Simulation summary

| formula | space group | case | method | result |
|---|---|---|---|---|
| Ag2CuO4 | I4_1/a | - | r²SCAN+U+rVV10 | maximum local magnetic moment 0.65 μB; saturation magnetic polarisation J_s 0.00 T; magnetic energy difference ΔE = E_other − E_FM (lowest-energy other order) -6 meV per magnetic atom |
| Cu2DyLuO4 | R-3m | - | optB86b-vdW | heat of formation -2.50 eV atom⁻¹ |
| BaSrI4 | P2/m | - | HSE06 hybrid DFT | computed band gap 4.41 eV |
| GeHg2Pd5 | P4/mmm | - | DFT (PBEsol) | mean atomic volume 15.7 Å³/atom |
| C3InZr4 | P6_3/mmc | - | r2SCAN meta-GGA | surface energy weighted by Wulff facet area fractions 1.94 J m-2; Wulff area fraction of the main facet family 37 %; flatness of the equilibrium crystal habit 1.01; elongation of the Wulff shape 1; particle sphericity from the Wulff construction 0.90; formation energy of a 5 nm nanoparticle -0.683 eV atom⁻¹ |
| CdI | P-3m1 | - | r²SCAN+rVV10 | volumetric mass density 5.36 g/cm³; formation energy with respect to competing phases 57 meV atom⁻¹; cohesive energy 1.87 eV atom⁻¹ |
| GaSi5V3 | P3_121 | (30-31)-oriented surface | r2SCAN meta-GGA | WF 4.41 eV |
| S5TeW3 | Pnma | - | HSE06 hybrid DFT | computed band gap 1.59 eV |
| Tl2Cd5Te8 | I-4m2 | (112) surface | r²SCAN+rVV10 | E_vac − E_VBM 5.23 eV |
| Al2InO6Sc | P2_1/m | - | r2SCAN meta-GGA | mean atomic volume 11.5 Å³/atom |
| Al2As3La | Cmc2_1 | (110)-oriented surface | r2SCAN meta-GGA | specific surface energy 0.65 J m-2 |
| Ag8BrCl48Cs16In7 | Imm2 | - | HSEsol | heat of formation -1.48 eV atom⁻¹ |
| AsCrNb5Te7 | Pm | - | r2SCAN meta-GGA | mean atomic volume 25.4 Å³/atom |
| U5Si4 | P6/mmm | - | r2SCAN meta-GGA | volumetric mass density 11.12 g/cm³; formation energy with respect to competing phases 68 meV atom⁻¹; cohesive energy 5.42 eV atom⁻¹; electronic DOS g(E_F) 1.00 per eV per atom |
| MnP-type molybdenum monoarsenide | - | - | r²SCAN+rVV10 | shear modulus μ 90 GPa; tensile modulus 233 GPa |
| HfMnNi4 | F-43m | - | r2SCAN meta-GGA | volumetric mass density 10.28 g/cm³; formation energy with respect to competing phases 27 meV atom⁻¹; cohesive energy 5.11 eV atom⁻¹; electronic DOS g(E_F) 0.81 per eV per atom |